DFT results

## Si (silicon) (Fd3̄m, cubic), in shear on (111) along [-1-12], other stresses relaxed
r2SCAN results
remark: past the first instability in r2SCAN; on a coarse k-mesh that may miss the band edges
E_g at the highest stress reached with r2SCAN: 0.00 eV